Computed values

With HSE06 on r2SCAN geometries, we obtain for an In atom (bonded to 6 O at 2.10 to 2.43 Å) in amorphous In-Ga-Zn oxide (In:Ga:Zn = 3:2:1) (defect-free, quenched sample 6) (remark: such values missed their lab check, which had only other elements; a learned potential made the glass; the sign means little, as η is near 1) a C_Q(¹¹⁵In) of 237 MHz.

With r²SCAN, we obtain for an In atom (bonded to 5 O; 3.51 Å from the defect) at interstitial H (charge -1; as H on metal; nearest metals In at 1.9 Å, In at 2.0 Å, Zn at 2.7 Å, In at 2.9 Å and In at 3.5 Å) in amorphous In-Zn-O with In:Zn = 5:1 (remark: such values missed their lab check, which had only other elements; a learned potential made the glass; usually not the lowest form at this charge; includes a lasting rearrangement of the glass; the sign means little, as η is near 1) a C_Q(¹¹⁵In) of -98 MHz and an EFG asymmetry parameter η of 0.92.

With r²SCAN, we obtain for an In atom (bonded to 6 O at 2.06 to 2.64 Å) in amorphous In-Ga-O with In:Ga = 2:1 (no defects, quench #7) (remark: such values missed their lab check, which had only other elements; a learned potential made the glass) a C_Q(¹¹⁵In) of 238 MHz and an EFG asymmetry parameter η of 0.59.

With HSE06 on r2SCAN geometries, we obtain for an In atom (bonded to 5 O and 1 H; to 6 O without the defect; 2.01 Å from the defect) at an O vacancy holding one H (charge -1; as H on metal; the missing O was bonded to 4 In; nearest metals In at 2.0 Å, In at 2.3 Å, In at 2.3 Å, In at 2.3 Å and In at 3.6 Å) in amorphous In-Ga-O with In:Ga = 3:1 (remark: such values missed their lab check, which had only other elements; a learned potential made the glass; it may ionize in a larger cell; metals trap two of the electrons, and in HSE06 such forms are almost never as stable as charge +1) a C_Q(¹¹⁵In) of -137 MHz.

With LAK on r2SCAN geometries, we obtain for an In atom (bonded to 5 O; 3.73 Å from the defect) at an O vacancy holding one H (charge +1; as H on metal; the missing O was bonded to 2 In, 1 Ga and 1 Zn; nearest metals Ga at 2.1 Å, In at 2.2 Å, Zn at 2.3 Å, In at 2.9 Å and Ga at 3.5 Å) in amorphous phase of In-Ga-Zn-O with 2:3:1 cation stoichiometry (remark: such values missed their lab check, which had only other elements; a learned potential made the glass) a C_Q(¹¹⁵In) of -227 MHz.

With r²SCAN, we obtain for an In atom (neighbours O at 2.15, 2.17, 2.23, 2.24 and 2.26 Å; H at 1.74 Å; nearest metal Zn at 3.00 Å; 1.74 Å from the defect) at an O vacancy holding one H (charge -1; as H on metal; the missing O was bonded to 1 In, 1 Ga and 1 Zn; nearest metals Zn at 1.7 Å, Ga at 1.7 Å, In at 2.3 Å, In at 2.8 Å and Zn at 3.2 Å) in amorphous phase of In-Ga-Zn-O with 2:1:3 cation stoichiometry (remark: such values missed their lab check, which had only other elements; a learned potential made the glass; it may ionize in a larger cell; metals trap two of the electrons, and in HSE06 such forms are almost never as stable as charge +1) a C_Q(¹¹⁵In) of -335 MHz and an EFG asymmetry parameter η of 0.31.

With HSE06 on r2SCAN geometries, we obtain for an In atom (bonded to 5 O at 2.11 to 2.21 Å) in amorphous In-Ga-Zn oxide (In:Ga:Zn = 10:1:1) (defect-free, quenched sample 7) (remark: such values missed their lab check, which had only other elements; a learned potential made the glass) a C_Q(¹¹⁵In) of 200 MHz.

With HSE06 on r2SCAN geometries, we obtain for an In atom (bonded to 6 O; 2.51 Å from the defect) at interstitial H (charge -1; as a hydroxyl; nearest metals In at 2.5 Å, In at 2.5 Å, Ga at 2.5 Å, Ga at 2.6 Å and In at 2.6 Å) in amorphous In-Ga-O with In:Ga = 1:2 (remark: such values missed their lab check, which had only other elements; a learned potential made the glass; metals trap two of the electrons, and in HSE06 such forms are almost never as stable as charge +1) a C_Q(¹¹⁵In) of 152 MHz.